First-principles data

Formula; Method; Remark; Dissociation enthalpy at 298 K [kJ/mol]
gas-phase reaction [Zr(vinyl)4]2 → 2 Zr(vinyl)4; PBE0-D3(BJ); not checked against measurements; 78.7